Computed values

[PBEsol+SOC] TiAgAu (No. 107): net magnetic moment μ = 0.12 μ_B/atom